First-principles data

Formula & Space group & Case & Theory & Remark & Result \\
\hline
ordered PbS0.25Se0.75 & Imm2, orthorhombic & neutral sulfur vacancy (V_S), 32 atoms per supercell & HSE06 & - & theoretical energy gap between occupied and unoccupied states 0.000 eV \\
BaPbTi2O6 & Amm2, orthorhombic & neutral oxygen vacancy (V_O) (site 4 of 4), 30 atoms per supercell & ωB97X & - & theoretical energy gap between occupied and unoccupied states 5.506 eV \\
Sn3SeTe2 & P-3m1, trigonal & - & MS-PBEl & - & theoretical energy gap between occupied and unoccupied states 0.000 eV \\
ordered Hg0.5Zn0.5S0.5Te0.5 & I2_12_12_1, orthorhombic & - & LDA & - & theoretical energy gap between occupied and unoccupied states 0.110 eV; theoretical widest band gap in the vicinity of the Fermi level 0.287 eV \\
LiBa2AlS4 & P2_1/m, monoclinic & substitutional phosphorus impurity at the sulfur site (P_S) (site 1 of 3), site fraction 1/16 & HSE06 & - & theoretical energy gap between occupied and unoccupied states 1.468 eV; total spin moment ms of the cell 1 μ_B; highest spin magnetic moment among all atomic sites 0.439 μ_B \\
In2GaAl3Sb6 & P-4m2, tetragonal & neutral antimony vacancy (V_Sb) (site 1 of 3), 24 atoms per supercell & r²SCAN & - & theoretical energy gap between occupied and unoccupied states 0.000 eV \\
Sc2Rh5AlB2 & P4/mbm & - & PBEsol & - & theoretical energy gap between occupied and unoccupied states 0.000 eV \\
CaCo2P2 & P3_221, trigonal & substitutional copper impurity at the cobalt site (Cu_Co) (site 2 of 2), site fraction 1/12 & HISS & - & theoretical energy gap between occupied and unoccupied states 0.037 eV \\
SrAg2SiTe4 & I222 & - & r2SCAN+D4 & - & theoretical energy gap between occupied and unoccupied states 0.000 eV \\
Hf3SnSe8 & P2/m, monoclinic & neutral hydrogen interstitial (H_i), 24 atoms per supercell & r2SCAN+D3(BJ) & - & theoretical energy gap between occupied and unoccupied states 0.000 eV \\
magnesium boron nitride (Mg3BN3) & P6_3/mmc, hexagonal & substitutional manganese impurity at the magnesium site (Mn_Mg) (3-fold site), site fraction 1/24 & HSE06 & - & theoretical energy gap between occupied and unoccupied states 1.230 eV; total spin moment ms of the cell 5 μ_B; highest spin magnetic moment among all atomic sites 4.388 μ_B \\
ordered MoS1.5Te0.5 & P2/m, monoclinic & neutral tellurium self-interstitial (Te_i), 24 atoms per supercell & LDA & doubtful: the cell, or its vacuum, may be too small for this result & theoretical energy gap between occupied and unoccupied states 0.000 eV \\